According to HSE06-D3(BJ)//r²SCAN+rVV10, the reaction O-Zr(NEtMe)3* + H2O + H2O → O-Zr(NEtMe)2(OH)* + HNEtMe + H2O (co-reactant's ligand exchange; following O-H* + Zr(NEtMe)4 → O-Zr(NEtMe)3* + HNEtMe; the grafted Zr is bonded to one O and one OH of the surface) on α-cristobalite SiO2(101) with 4.9 single silanols per nm² (1.63 nm² cell) (remark: not checked against measurements) has a co-adsorption energy of both molecules before reaction (negative if bound) of -1.29 eV and a reaction energy (from the separated reactants to the separated products, at the best site found) of -0.59 eV.

According to HSE06-D3(BJ)//r²SCAN+rVV10 with a ωB97M-V cluster correction, the etch step (*N)2(*NH)SiCl + HF(g) + H2O(g) → (*N)2SiClF···*NH2 + H2O(g) (HF adding across the Si-N back bond (to *NH), with H2O as the proton's relay) on β-Si3N4(0001) (NH2: 6.0 nm⁻², NH: 6.0 nm⁻²) (simulation box with 1.50 nm² in-plane area) (remark: not checked against measurements) has a co-adsorption energy of both molecules before reaction (negative if bound) of -1.34 eV and a reaction energy (from the separated reactants to the adsorbed products, before desorption) of 0.14 eV.